Compound  Symmetry  System  Functional  Result
hafnium titanium nitride Hf2Ti5N7  C2/m, #12  C2/m configuration, 43% heteroatomic pairs  LDA (VWN)  DOS within ~0.4 eV of E_F 0.388 states/eV per atom
TaPt3S2Se6  Pm, #6  under biaxial strain of +1% in the (010) plane  PBE+D3(BJ)  DOS within ~0.4 eV of E_F 0.249 states/eV per atom; E_strained − E_unstrained 1.345 meV atom⁻¹; average in-plane normal stress (+ tensile, − compressive) 1.049 GPa
titanium tantalum tungsten carbide Ti4TaW3C4  Cm, #8  -  DFT (LDA)  DOS within ~0.4 eV of E_F 0.651 states/eV per atom
CoNi3Ge2Si2  Pmm2, #25  under uniaxial strain of -3.6% in the [010] direction, other dimensions fixed  DFT-PBEsol  DOS within ~0.4 eV of E_F 0.366 states/eV per atom; E_strained − E_unstrained 10.92 meV atom⁻¹; uniaxial stress σ (positive in tension) -8.097 GPa